Calculations on Ba$_6$Al$_{12}$O$_{23}$(O$_2$) (C2, #5) with HSE yield a calculated direct gap E$_g$^dir of 5.85 eV and a calculated SOC-corrected band gap of 5.85 eV. Calculations on K$_2$AgSbTe$_3$ (P2$_1$3, #198) with r2SCAN+rVV10 yield an average surface energy γ$_{avg}$ of the Wulff particle of 0.32 J/m^2, a flatness of the Wulff polyhedron of 1, a Wulff shape elongation of 1, a sphericity of the equilibrium crystal shape of 0.95 and an E$_f$ of a 5 nm nanoparticle of -0.528 eV/atom.